Computed values

Crystal & Space group & Case & Method & Remark & Result \\
\hline
KFeO₃ (potassium iron oxide) & Pm3̄m & - & r²SCAN & - & net magnetic moment μ 0.90 Bohr magnetons per atom \\
TaNbIr6 & P-6m2 & 1 + 1 superlattice & LAK & - & electronic DOS in a window of about ±0.4 eV centered on the Fermi energy 0.346 states/eV per atom \\
intermetallic InSnCu₂ & P6̄m2 & 1 + 1 superlattice & GGA-PBEsol & - & cell volume per atom 18.1 A^3/atom \\
intermetallic VZnGa₂ & I4̄m2 & - & MS-PBEl & doubtful: it includes the strain energy of another functional's geometry & heat of formation -0.18 eV per atom \\
BaSrFeRuO₆ & R3̄m & 2 + 2 superlattice & HSE & - & heat of formation -2.05 eV per atom \\
CoPdMnNi & P3m1 & 3 + 3 superlattice & GGA-PBEsol & doubtful & crystal density 9.985 g cm⁻³; average nearest-neighbor distance 2.457 angstrom; lattice constant a 2.552 angstrom; c 24.68 angstrom; mean nearest-neighbour (NN) distance of nickel for a coordination number of 12 2.542 angstrom; mean nearest-neighbour (NN) distance of manganese for a coordination number of 12 2.541 angstrom \\
Ti4Cu3Ni3 & Cmme & 2 + 2 superlattice & GGA-PBEsol & - & electronic DOS in a window of about ±0.4 eV centered on the Fermi energy 0.845 states/eV per atom \\
intermetallic MgZr₂ & R3̄m & - & GGA-PBEsol & - & cell volume per atom 22.6 A^3/atom \\